diamond-cubic Ge in Fd-3m, Cu on Ge's site, at the measured lattice, charge -1, spin 1, about C3v symmetry, nucleus: Ge with 1 Cu at 2.35 Å and 3 Ge at 2.44 to 2.46 Å, 2.35 Å from the atom with the most spin, mean of 3 alike / DFT-HSE06 (remark: the ground state is unsure; probably depends on the cell's size; sensitive to the k-mesh) / net spin on the atom (in its Voronoi cell) 0.183 electrons / net s spin on the atom (in its PAW sphere) 0.020 electrons / net p spin on the atom (in its PAW sphere) 0.096 electrons / net d spin on the atom (in its PAW sphere) 0.003 electrons
cleavage of hydrogen from surface-bound CHNH2, with CNH2 and H both staying adsorbed, on Mo5Si3(110) terminated by silicon / RPBE//rev-vdW-DF2 / activation barrier from the adsorbed reactant 0.55 eV